{"compound": "Cr3Si-type Nb₃Si", "observed": "a = 5.12 Å (A15, metastable, made by explosive compression)", "method": "PBE", "cell parameter a [Å]": 5.110}
{"compound": "WRuIr2O8", "space_group": "Cmmm", "method": "PBE", "cell parameter a [Å]": 6.502, "length of lattice vector b [Å]": 6.641, "cell parameter along the c axis [Å]": 6.189}
{"compound": "β1-NiZn", "space_group": "P4/mmm, tetragonal", "observed": "a = 2.76, c = 3.22 Å (L1_0, small primitive tetragonal cell)", "method": "PBEsol", "cell parameter a [Å]": 2.671, "cell parameter along the c axis [Å]": 3.224}
{"compound": "Cd₅HgS₂Se₄", "space_group": "P3m1, trigonal", "method": "PBE", "cell parameter a [Å]": 4.332, "cell parameter along the c axis [Å]": 21.21}
{"compound": "hafnium vanadium nitride HfVN₂", "space_group": "P6̄m2, hexagonal", "method": "r2SCAN", "cell parameter a [Å]": 3.579, "cell parameter along the c axis [Å]": 4.323}
{"compound": "ordered In₀.₇₅Ga₀.₂₅Se₀.₅S₀.₅", "space_group": "P3m1, trigonal", "system": "point defect Zn_In (site 1 of 3), doped at 1 in 12, biaxially strained by -3% in the (0001) plane", "method": "PBE+D3(BJ)", "cell parameter a [Å]": 3.768, "cell parameter along the c axis [Å]": 16.26, "⟨d⟩ from the doped site to its 4 NNs [Å]": 2.415, "ΔV/V (per-atom volumes) [%]": -2.450}
{"compound": "TiVS4", "space_group": "P2/m", "method": "PBE+D3(BJ)", "cell parameter a [Å]": 5.555, "length of lattice vector b [Å]": 3.239, "cell parameter along the c axis [Å]": 5.620, "D_calc [g/cm^3]": 3.729, "average nearest-neighbor distance ⟨d_NN⟩ [Å]": 2.358, "conventional-cell β [degrees]": 90.02}
{"compound": "Ag₃As₂Ca₃P", "space_group": "P31m, trigonal", "method": "PBEsol", "cell parameter a [Å]": 7.054, "cell parameter along the c axis [Å]": 4.206}
{"compound": "AsNa₃S₄", "space_group": "I4̄3m, cubic", "system": "point defect Sn_As, 1 of 4 replaced", "method": "PBEsol", "cell parameter a [Å]": 7.010, "⟨d⟩ from the doped site to its 4 NNs [Å]": 2.396, "ΔV/V (per-atom volumes) [%]": 0.683}
{"compound": "intermetallic Fe₇Co", "space_group": "Im3̄m, cubic", "system": "point defect Ga_Co, 1 of 4 replaced", "method": "PBE", "cell parameter a [Å]": 5.691, "⟨d⟩ from the doped site to its 8 NNs [Å]": 2.509, "ΔV/V (per-atom volumes) [%]": 0.479}
{"compound": "ordered Al₀.₅Ga₀.₅As₀.₂₅P₀.₂₅Sb₀.₅", "space_group": "Pm, monoclinic", "system": "point defect Si_Al (next to 1 As and 3 Sb), 25% Si doping", "method": "PBE", "cell parameter a [Å]": 7.253, "length of lattice vector b [Å]": 4.183, "cell parameter along the c axis [Å]": 7.280, "⟨d⟩ from the doped site to its 4 NNs [Å]": 2.566, "ΔV/V (per-atom volumes) [%]": -0.146}
{"compound": "Pt2S3Te", "space_group": "P3m1", "system": "Cl substituting for S (site 2 of 3), 1 in 12", "method": "PBE+D3(BJ)", "cell parameter a [Å]": 3.702, "cell parameter along the c axis [Å]": 9.621, "⟨d⟩ from the doped site to its 3 NNs [Å]": 2.614, "ΔV/V (per-atom volumes) [%]": 2.244}
{"compound": "Co₃GePdSi₃", "space_group": "R3, rhombohedral", "method": "PBEsol", "cell parameter a [Å]": 6.373, "cell parameter along the c axis [Å]": 7.984}
{"compound": "molybdenum zirconium sulfide MoZrS₄", "space_group": "P6̄m2, hexagonal", "system": "point defect Se_S (next to 3 Mo), 1 of 16 replaced", "method": "PBE+D3(BJ)", "cell parameter a [Å]": 3.345, "cell parameter along the c axis [Å]": 12.07, "⟨d⟩ from the doped site to its 3 NNs [Å]": 2.566, "ΔV/V (per-atom volumes) [%]": 0.847}
{"compound": "intermetallic Cr₃Ga", "space_group": "Pm3̄n, cubic", "observed": "a = 4.64 Å (Cr3Si type)", "method": "PBEsol", "cell parameter a [Å]": 4.534}
{"compound": "intermetallic CsBi", "space_group": "P2₁/c, monoclinic", "method": "PBE", "cell parameter a [Å]": 15.80, "length of lattice vector b [Å]": 7.865, "cell parameter along the c axis [Å]": 14.77}